Calculated properties

## (100) t-zirconium oxide surface, film thickness 5.4 Å
DFT (LDA) results
E_vac − E_CBM: 2.53 eV
expt.: ZrO2 (phase not stated): electron affinity = 2.4 eV

## ordered Hf0.75Ti0.25Se2, neutral Ti on the Hf site in a sheet, supercell size: 36 atoms
DFT-PBE results
E_vac − E_CBM: 5.26 eV

## cubic K3Sb (Fm-3m), (110) surface, 17.4 Å film
optB88-vdW results
E_vac − E_CBM: 1.43 eV
expt.: K3Sb (cubic, Fm-3m): electron affinity = 0.9 eV (p-type)

## (10-10) 6H-zinc(II) sulfide surface, film thickness 7.7 Å
DFT-PBEsol results
E_vac − E_CBM: 4.14 eV
expt.: ZnS (cubic, F-43m): electron affinity = 3.9 eV (298 K)

## (010) α-cadmium diphosphide surface, film thickness 8.2 Å
DFT-r2SCAN results
E_vac − E_CBM: 4.11 eV

## (010) ordered GeS0.2Te0.8 surface (Cm), film thickness 8.3 Å
DFT-HSE06 results
E_vac − E_CBM: 3.88 eV

## ZrSe2 (zirconium(IV) selenide), atomically thin sheet
DFT-r2SCAN results
E_vac − E_CBM: 5.11 eV

## (11-20) MgPbSSe surface (R3m), film thickness 4.0 Å
DFT-PBEsol results
E_vac − E_CBM: 2.98 eV

## BaSrSi4 (C2221), (110) surface, 20.0 Å film
DFT-HSE06 results
E_vac − E_CBM: 3.15 eV

## AlSe (aluminium monoselenide) (C2/m), atomically thin sheet, 5 ML
HSE06@PBE results
E_vac − E_CBM: 3.28 eV

## Si (elemental silicon), (001) surface, 6.8 Å film with H-terminated surfaces
DFT-PBEsol results
E_vac − E_CBM: 3.68 eV

## (100) alpha-cristobalite germanium oxide surface (P4_12_12), film thickness 5.0 Å
DFT-PBEsol results
E_vac − E_CBM: 4.90 eV